Computed values

According to HSE06+D3, YInSe3 (space group Cm) has a calculated band gap of 1.44 eV.